Calculated properties

Task: estimate the DFT (PBEsol) result for randomly placed V atoms on Al sites in Al3V (I4/mmm) (D022 structure, 6.2 per 100 lattice sites, or 8% of the Al sites, begun with parallel moments).
Answer: approximate Al share of the projected DOS at the Fermi level 4 % and approximate V share of the projected DOS at the Fermi level 96 %